First-principles data

At the DFT-PBEsol level, the band of the symmetric C-H stretch of CH2 bonded to C and N (mixed with the symmetric C-H stretch of CH3 bonded to C; one mode per cell) at the reacting site after the step O-H* + SiMe3(NEt2) → O-SiMe2(NEt2)* + CH4 on α-cristobalite SiO2(101) with 4.9 single silanols per nm² (1.6 nm² cell) (remark: the product may have lower forms) shows an average length of the stretching bonds of 1.105 Å.